hexagonal GdPt3 in #194 by r²SCAN -> calculated bandgap energy 0.00 eV
Tl2HgBe2F8 in P-3, no spin by r²SCAN+rVV10 -> E_f -2.58 eV per atom
orthorhombic LiNiAl2 in #63 by r²SCAN -> magnetization M 0.00 μB per atom
orthorhombic Cs2Pt3S4 in #69 by G0W0 with spin-orbit coupling -> calculated bandgap energy 2.72 eV
monoclinic FrCuCl3 in #15 by r²SCAN+rVV10 -> E_f -1.45 eV per atom
orthorhombic FeSCl in #29 by r²SCAN+rVV10 -> mass density 2.96 g/cm³, energy relative to the most stable decomposition products 131 meV/atom, crystal binding energy relative to isolated atoms 3.83 eV per atom
chalcopyrite zinc germanium dinitride by HSE -> calculated bandgap energy 3.04 eV [measured: ZnGeN2 (Pna21): band gap 3.2 eV]
monoclinic LiOH·2H2O in #6 by r²SCAN+D4 -> volume 7.9 Å3/atom
cubic ZnFe5O8 in #216, transition: Curie by r²SCAN+U fit to orders, Monte Carlo -> TC from Jij fitted to energies of spin configurations 173 K
orthorhombic K2MnTe2 in #72 by r²SCAN -> E_f -1.10 eV per atom
orthorhombic thallium mononitrate (TlNO3) in #59 by r²SCAN -> E_f -0.58 eV per atom [measured: TlNO3 (Pnma): formation enthalpy -242.6 kJ/mol, or -0.5029 eV/atom (298.15 K)]
Eu2H3I in P-3m1 by r²SCAN+rVV10 -> volume 18.0 Å3/atom
triclinic BaSi5PN9 in #1 by r²SCAN -> calculated min. direct gap 4.36 eV
orthorhombic Li2CaGe in #59 by r²SCAN -> volume 21.0 Å3/atom
trigonal Li2TcCl6 in #162 by r²SCAN -> magnetization M 0.00 μB per atom
hexagonal barium dioxide (BaO2) in #194 by r²SCAN -> mass density 4.75 g/cm³, energy relative to the most stable decomposition products 65 meV/atom, crystal binding energy relative to isolated atoms 4.59 eV per atom [measured: BaO2 (tetragonal, I4/mmm): density 5.43 g/cm³]
orthorhombic ordered Cs0.5K0.5CaF3 in #44 by r²SCAN0 -> calculated bandgap energy 10.14 eV
orthorhombic Lu3Ni2TaO9 in #19, compare: mixture by RPBE against the same mixture relaxed again -> ΔE_RPBE vs. competing-phase mixture 54 meV/atom
FeSeCl7 in P1 by r²SCAN+rVV10 -> mass density 2.67 g/cm³, energy relative to the most stable decomposition products 3 meV/atom, crystal binding energy relative to isolated atoms 2.67 eV per atom
Ta7Fe6 in R-3m by GGA-PBE -> largest site-resolved magnetic moment 1.44 μ_B, net magnetization 0.00 T, absolute spin polarisation at the Fermi level 0.0 %, min(E_non-FM) − EFM -4 meV per magnetic atom
orthorhombic Ba2NiH6 in #64 by r²SCAN -> volume 13.7 Å3/atom
K2NiF4-type Rb2MgF4 in #139 by DD-r²SCANH with spin-orbit coupling -> bandgap difference (lowest direct − fundamental, DD-r2SCANH) 0.09 eV
triclinic W3Se2Br12 in #2 by HSE -> calculated min. direct gap 0.98 eV
cubic LiRuIn2 in #225 by r²SCAN -> magnetization M 0.00 μB per atom
orthorhombic ordered Sr0.5Ca0.5MnO3 in #31 by GGA-PBEsol -> magnetization M 0.00 μB per atom
triclinic SbAsBr5F3 in #2 by r²SCAN+D4 -> volume 27.8 Å3/atom
β-sodium disulphide by r²SCAN+rVV10 -> compression modulus 30 GPa
monoclinic SrAg6O8 in #12 by r²SCAN -> E_f -0.51 eV per atom
rhombohedral NpOsZn in #160 by GGA-PBE -> mass density 15.08 g/cm³, energy relative to the most stable decomposition products 51 meV/atom, crystal binding energy relative to isolated atoms 4.87 eV per atom, Fermi-level density of states 1.96 per eV per atom
hexagonal La2ZnSi3 in #187 by r²SCAN -> E_f -0.76 eV per atom
rhombohedral ScPt2In in #166 by r²SCAN -> volume 17.8 Å3/atom
triclinic LiCr2F6 in #1 by r²SCAN -> calculated bandgap energy 0.24 eV